DFT results

crystal, case, method, remark, thermochemical threshold energy at 0 K [eV]
gas-phase dissociative ionization e⁻ + InMe(NMe2) → InMe⁺ + NMe2 + 2 e⁻, -, B2GP-PLYP-D3(BJ)//ωB97X-D3(BJ), not checked against measurements, 8.39
gas-phase dissociative ionization e⁻ + Sn(SMe)4 → Sn(SMe)3 + SMe⁺ + 2 e⁻, -, PBE0-D3(BJ)//ωB97X-D3(BJ), not checked against measurements, 11.84
GeCl2(NC4H8)⁺ + Cl + 2e⁻ channel in electron ionization of gaseous GeCl3(NC4H8), ligand: pyrrolidino, r²SCAN-D4//ωB97X-D3(BJ), not checked against measurements, 10.95
the gas-phase dissociative ionization e⁻ + InF3(SMe2) → InF2(SMe2)⁺ + F + 2 e⁻, -, PBE0-D3(BJ)//ωB97X-D3(BJ), not checked against measurements, 11.77
"electron-induced cleavage of a free CF3COOH molecule into neutral CF3, the HOCO⁺ fragment ion and 2 outgoing electrons", parent molecule: trifluoroacetic acid, ωB97M-V//ωB97X-D3(BJ), -, 11.89
gas-phase ion-pair formation e⁻ + Al(vinyl)2 → Al(vinyl)⁺ + C2H3⁻ + e⁻, -, CCSD(T)//ωB97X-D3(BJ), not checked against measurements, 9.45
gas-phase dissociative electron attachment e⁻ + SeCl(NEtMe) → Se(NEtMe) + Cl⁻, -, B2GP-PLYP-D3(BJ)//ωB97X-D3(BJ), not checked against measurements, -1.03
gas-phase dissociative electron attachment e⁻ + InMe3(NHMe2) → InMe2(NHMe2)⁻ (as loosely held pieces) + CH3, -, r²SCAN-D4//ωB97X-D3(BJ), not checked against measurements, 1.79
appearance of F⁺ from gaseous OsO3F under electron impact (co-products: OsO3 + 2 e⁻), -, ωB97M-V//ωB97X-D3(BJ), not checked against measurements, 20.01
the gas-phase dissociative ionization e⁻ + TeOF4 → TeOF3⁺ + F + 2 e⁻, -, r²SCAN-D4//ωB97X-D3(BJ), not checked against measurements; a ground state's spin is unsure, 14.28
gas-phase dissociative ionization e⁻ + SeCl(SMe) → SeCl⁺ + SMe + 2 e⁻, -, PBE0-D3(BJ)//ωB97X-D3(BJ), not checked against measurements, 11.75
gas-phase DEA pathway of InF(OH)2 with InF(OH)⁻ as the ionic fragment and OH as the neutral fragment, -, PBE0-D3(BJ)//ωB97X-D3(BJ), not checked against measurements, 0.63
the gas-phase dissociative electron attachment e⁻ + NbI2 → NbI⁻ + I, -, B2GP-PLYP-D3(BJ)//ωB97X-D3(BJ), not checked against measurements; a ground state's spin is unsure, 2.48
gas-phase dissociative ionization e⁻ + Cu(acac)(OH2) → Cu(OH2)⁺ + acac + 2 e⁻, acac: acetylacetonato, ωB97M-V//ωB97X-D3(BJ), not checked against measurements, 10.03
electron-induced dipolar dissociation of gaseous W(NH2)3 into W(NH2)2⁺ and NH2⁻, -, ωB97M-V//ωB97X-D3(BJ), not checked against measurements, 9.98
MoBr(CO)⁺ + Br + 2e⁻ channel in electron ionization of gaseous MoBr2(CO), -, B2GP-PLYP-D3(BJ)//ωB97X-D3(BJ), not checked against measurements, 10.94